DFT results

| Compound | Space group | Theory | Remark | Energy of mixing from S and Se in the P3121 structure [meV/atom] |
|---|---|---|---|---|
| S1 Se2 | C2, No. 5 | PET-MAD-S 1.6+D3(BJ) (machine-learned potential) | doubtful: it relaxed to a cell whose proportions differ from the given one's by over 8% | 25.78 |